[r2SCAN+rVV10 with HSE06 band edges] 3R-tungsten disulfide (No. 160), Nb_W, in the growth that favours it most: energy of defect formation with the Fermi level at the gap centre = -0.59 eV
[DFT (r2SCAN)] Y4Ni3Cu (No. 25), (010) slab, terminated by Y2NiCu over Y2Ni2: work function Φ = 3.31 eV
[DFT (r2SCAN)] CaZn2As2 (No. 164), neutral Va_Zn, Zn-rich: E_form = 1.45 eV
[r2SCAN with HSE06 band edges] Cu2ZnSnSe3S (P1), Eu on Cu's site, site 1a at 0.3 0.76 0.53 (remark: further charges may be stable): unpaired-spin count for q = +1 = 7
[DFT (r2SCAN)] Pr3SbO7 (No. 63), (201) slab, terminated by O (out of PrSbO2) over PrO (out of PrO2), O, PrO (out of PrO2) and PrSbO2, from the bulk band edges (remark: 4f levels left out): conduction band minimum below the vacuum level = 2.82 eV
[r2SCAN with HSE06 band edges] Sc2In4O9 (No. 165), Sc_i (remark: further charges may be stable): triple donor level (+3/+2) above E_v = 3.24 eV, triple donor level (+3/+2) below E_c = 0.77 eV
[DFT (r2SCAN)] BaCuTe2O7 (No. 40), (010) slab, terminated by Ba over 2 O: Cu magnetic moment (topmost sites, within atomic spheres) = 0.67 μ_B
[DFT (r2SCAN)] zinc-blende ZnS (No. 216), Ta interstitial migration, q=+2, unpaired electrons: 3 (remark: If the spin changes on the way, to 1 unpaired electrons, the barrier in r2SCAN could be as low as 1.21 eV; If the spin changes on the way, to 1 unpaired electrons, the barrier in HSE06 could be as low as 1.48 eV): 3D migration barrier = 1.49 eV
[r2SCAN with HSE06 band edges] Li2Pt(IO3)6 (P3), interstitial Li (remark: further charges may be stable): E_ZPL (hole capture, initial charge 0) = 2.35 eV, reorganisation energy λ for hole capture by a centre of charge 0 = 1.04 eV, average phonon energy for hole capture in charge state 0 = 57 meV, lower limit on the Huang–Rhys factor for hole capture by a center of charge 0 = 18.4, classical barrier for nonradiative hole capture in charge state 0 = 0.41 eV, emission maximum assuming radiative hole capture by a center of charge 0 = 1.31 eV
[r2SCAN with HSE06 band edges] La6WO12 (R-3), interstitial O, in the growth that favours it most: energy of defect formation with the Fermi level at the gap centre = 1.12 eV
[hybrid DFT (HSE06)] HfO2 (Pca21), Ti on Hf's site next to a vacancy of Hf (remark: Ti_Hf–v_Hf(-5) may not be converged; Ti_Hf–v_Hf can rearrange into a lower defect): spin magnetic moment in the -5 charge state = 1 μ_B
[r2SCAN+rVV10 with HSE06 band edges] olivine-type Ca2SiSe4, Se_i: unpaired-spin count for q = +2 = 0.00, unpaired-spin count for q = +1 = 1, unpaired-spin count for q = 0 = 0.00, unpaired-spin count for q = -2 = 0.00